Simulation summary

Formula & Case & Theory & Remark & O 1s binding energy (referenced to the Fermi level, calibrated to one measured line) [eV] \\
\hline
Cu(111) (clean surface) & O atom (bonded to H and C, and to Cu of the surface) of intact adsorbed BuOH, coverage 1.14 × 10¹⁴ cm⁻² & RPBE ΔSCF on r2SCAN+rVV10 geometries & its lab check passed, but had no case like this & 532.84 \\